DFT results

[HSE] wurtzite CdSe [P63mc], interstitial Mo (remark: a lower state may be missing; spin-orbit coupling matters here, and is left out; less sure for a partly filled d or f shell; this method missed its lab check): charge-state transition level (+3/+2) referenced to the VBM = 0.82 eV, charge-state transition level (+3/+2) under the CBM = 0.76 eV, charge-state transition level (+2/+1) referenced to the VBM = 1.41 eV, charge-state transition level (+2/+1) under the CBM = 0.17 eV
[HSE] vacancy of P in free-standing monolayer phosphorene (remark: such values missed their lab check): acceptor ionization energy (0/−1) = 1.05 eV, charge-state transition level (0/−1) under the CBM = 0.55 eV, absolute (0/-1) transition level (vacuum level = 0) = -4.41 eV
[r²SCAN] wurtzite aluminum nitride [P6_3mc, #186], interstitial hydrogen atom paired with a zinc-on-aluminum substitution, ground-state structure at each charge state q (remark: the pair may not be bound; not checked against measurements): charge-state transition level (0/−2) referenced to the VBM = 3.47 eV, pressure derivative of the (0/-2) level position above the valence-band maximum = 0 meV/GPa, linear pressure coefficient of E_CBM − ε(0/-2) = 42 meV/GPa
[r2SCAN+rVV10 with spin–orbit coupling] Re substituting for Mo in an isolated 2H-MoS2 monolayer biaxially compressed by 2% (remark: such values missed their lab check): charge-state transition level (+1/0) referenced to the VBM = 1.32 eV, donor ionization energy (+1/0) = 0.61 eV, absolute (+1/0) transition level (vacuum level = 0) = -4.71 eV, acceptor ionization energy (0/−1) = 2.09 eV, charge-state transition level (0/−1) under the CBM = -0.17 eV, absolute (0/-1) transition level (vacuum level = 0) = -3.94 eV